1. Al3B2Ru4 (space group P4/mmm, tetragonal), neutral missing Al atom (v(Al)) (next to 2 Al, 4 B and 8 Ru), 36 atoms per supercell: r2SCAN+SOC average DOS within approximately ±0.4 eV of the Fermi level 0.398 states/eV per atom